DFT results

| Compound | Case | Theory | Harmonic wavenumber (intensity-weighted mean) [cm-1] | Harmonic wavenumber with D in place of H [cm-1] |
|---|---|---|---|---|
| Si(100)-(2×1), with one NH2 and one H on each dimer, and every NH2 on the same side of the row | band of the Si-N stretch of NH2 bonded to Si (mixed with the motion of the slab's own bonds; 4 modes per cell), 1.2 nm² cell | r²SCAN+rVV10 | 816 | 775 |